crystal & system & functional & remark & shortest Si–Si bond [Å] & largest bonded Si–Si distance [Å] \\
\hline
bare Si(111), with adatoms and rest atoms (2×2) & surface Si atom (bonded to 4 Si; 1.1 Å below the adsorbate-free surface's top heavy atom; one of 2 alike) beside reacted AlMe2Cl (split into CH3AlCl (on Si) and CH3 (on Si)), coverage 0.65 per nm² & r2SCAN+rVV10 & the real surface's full reconstruction is left out; other products may be lower & 2.34 & 2.44 \\